{"formula": "beta-gallium oxide", "sg": "C2/m", "case": "C_O–Hᵢ pair, 3-fold Ga-coordinated O site, mean distance 1.91 Å, total magnetic moment 0 μB for q = +1 and 1 μB for q = 0, metastable configuration for q = +1", "xc": "HSE06", "remark": "a lower electronic state was found; one charge is never the lowest (negative U); such values missed their lab check", "E_rel (q = +1, from the q = 0 geometry) [eV]": 2.57}